Simulation summary

| Formula | Space group | Case | Method | Remark | Result |
|---|---|---|---|---|---|
| NbPd$_{2}$Al$_{3}$ | P4/mmm | Mn-for-Nb substitution, 1 in 4 | DFT-LDA | - | density of states within about 0.4 eV of the Fermi level 0.398 states/eV per atom; spin polarisation near the Fermi level -0.99 %; net spin moment of the cell 2.821 μB; largest spin moment on one atom 3.067 μB |
| NbAu$_{2}$ | P6/mmm | Sb-for-Nb substitution, 16.7% Sb | r2SCAN+SOC | - | density of states within about 0.4 eV of the Fermi level 0.446 states/eV per atom |
| ordered Ti$_{5}$Ge$_{1.5}$Si$_{1.5}$ | Amm2 | neutral Ti vacancy (next to 2 Ge, 3 Si and 10 Ti), 32-atom cell | hybrid DFT (HSE06) | - | density of states within about 0.4 eV of the Fermi level 0.429 states/eV per atom |
| Mg$_{3}$Sc$_{9}$O$_{2}$ | P-3m1 | Zn-for-Mg substitution (site 1 of 2), 1 in 6 | DFT (r2SCAN) | - | density of states within about 0.4 eV of the Fermi level 0.856 states/eV per atom |
| CoHfF6 | Fm-3m | - | r2SCAN+rVV10 | doubtful: the run may have ended in a false, metastable or unconverged electronic or spin state | density of states within about 0.4 eV of the Fermi level 0.517 states/eV per atom; spin polarisation near the Fermi level -100 % |
| Sr$_{2}$ScCuO$_{6}$ | Fm-3m | - | LDA+U | - | density of states within about 0.4 eV of the Fermi level 0.495 states/eV per atom |
| ruthenium monosulfide | - | neutral S vacancy in a sheet, 36-atom cell | WC | - | density of states within about 0.4 eV of the Fermi level 0.544 states/eV per atom |
| CuPd$_{6}$AuSn$_{4}$ | P-3m1 | - | DFT (PBEsol) | - | density of states within about 0.4 eV of the Fermi level 0.374 states/eV per atom |
| Ca$_{2}$Pd$_{2}$Si | Fdd2 | - | SG4 | - | density of states within about 0.4 eV of the Fermi level 0.411 states/eV per atom |
| ScHf$_{6}$N$_{8}$ | Fm-3m | - | MVS | - | density of states within about 0.4 eV of the Fermi level 0.147 states/eV per atom |
| HfZrSbAs | P6$_{3}$mc | Ti-for-Zr substitution, 1 in 8 | r2SCAN+SOC | - | density of states within about 0.4 eV of the Fermi level 0.311 states/eV per atom |
| PdNiGe$_{2}$ | P2$_{1}$/m | Ga-for-Ge substitution (8-fold site), 25% Ga | DFT (r2SCAN) | - | density of states within about 0.4 eV of the Fermi level 0.282 states/eV per atom |
| MgSc$_{5}$Ni$_{6}$ | Immm | - | r2SCAN+rVV10 | - | density of states within about 0.4 eV of the Fermi level 0.632 states/eV per atom |
| orthorhombic CaVO$_{3}$ | - | Cl-for-O substitution (5-fold site), 4.17% Cl | DFT (r2SCAN) | - | density of states within about 0.4 eV of the Fermi level 0.214 states/eV per atom; spin polarisation near the Fermi level 97.10 %; net spin moment of the cell 9 μB; largest spin moment on one atom 1.020 μB |
| Nb$_{2}$IrCo$_{3}$ | P6$_{3}$/mmc | - | r2SCAN+rVV10 | - | density of states within about 0.4 eV of the Fermi level 1.232 states/eV per atom |
| PdNiCuSn | Pmmm | - | DFT-LDA | - | density of states within about 0.4 eV of the Fermi level 0.449 states/eV per atom |
| MgHfZr6 | P4/mmm | Mn substituting for Zr (next to 4 Hf and 8 Zr), 1 in 24 | DFT (PBEsol) | - | density of states within about 0.4 eV of the Fermi level 1.183 states/eV per atom; spin polarisation near the Fermi level -0.56 %; largest spin moment on one atom 3.442 μB |
| TiAl$_{2}$ | I4/mmm | - | DFT (r2SCAN) | - | density of states within about 0.4 eV of the Fermi level 0.589 states/eV per atom |
| B2 VRu | Pm-3m | Cu substituting for V, 12.5% Cu | DFT (r2SCAN) | - | density of states within about 0.4 eV of the Fermi level 1.089 states/eV per atom |
| V$_{4}$Cr | R-3m | neutral vanadium vacancy (14-fold site), 35-atom cell | vdW-DF2 | - | density of states within about 0.4 eV of the Fermi level 1.393 states/eV per atom |
| Ca$_{3}$Sc$_{3}$ZnS$_{8}$ | R-3m | neutral interstitial S, 60-atom cell | DFT-LDA | - | density of states within about 0.4 eV of the Fermi level 0.253 states/eV per atom |
| Y$_{2}$Ni$_{4}$AuAs$_{3}$ | P-4m2 | - | r2SCAN+rVV10 | - | density of states within about 0.4 eV of the Fermi level 0.570 states/eV per atom |
| Mo$_{6}$ScCo$_{17}$ | C2 | - | DFT-LDA | - | density of states within about 0.4 eV of the Fermi level 1.027 states/eV per atom |
| SrAu3In3 | Pmmn | - | DFT (PBEsol) | doubtful | density of states within about 0.4 eV of the Fermi level 0.380 states/eV per atom |
| Mg5Zn4Al4 | P-1 | neutral Zn-on-Mg antisite (4-fold site), 26-atom cell | DFT (PBEsol) | - | density of states within about 0.4 eV of the Fermi level 0.389 states/eV per atom |
| TiAl$_{7}$ | Fm-3m | neutral antisite Al on the Ti sublattice, 32-atom cell | TASK | - | density of states within about 0.4 eV of the Fermi level 0.480 states/eV per atom |
| TiGa$_{6}$ | P6$_{3}$/mmc | Mg-for-Ti substitution, 1 in 6 | hybrid DFT (HSE06) | - | density of states within about 0.4 eV of the Fermi level 0.302 states/eV per atom |
| Y$_{2}$Pt$_{2}$Pd$_{4}$B | I4/mmm | - | DFT (r2SCAN) | - | density of states within about 0.4 eV of the Fermi level 0.342 states/eV per atom |
| Hf2O | Pnnm | - | hybrid DFT (HSE06) | - | density of states within about 0.4 eV of the Fermi level 0.236 states/eV per atom |
| ScPt7 | Fm-3m | neutral Pt vacancy (next to 10 Pt and 2 Sc), 32-atom cell | HISS | - | density of states within about 0.4 eV of the Fermi level 0.644 states/eV per atom |
| Mg$_{4}$In$_{3}$Ga$_{2}$ | C2/m | neutral antisite In on the Mg sublattice (next to 1 Ga, 7 In and 4 Mg), 36-atom cell | DFT (r2SCAN) | - | density of states within about 0.4 eV of the Fermi level 0.356 states/eV per atom |
| Pd$_{2}$Ni | C2/m | Au-for-Pd substitution (12-fold site), 1 in 24 | DFT (r2SCAN) | - | density of states within about 0.4 eV of the Fermi level 0.820 states/eV per atom; spin polarisation near the Fermi level -57.43 %; net spin moment of the cell 18.97 μB; largest spin moment on one atom 1.152 μB |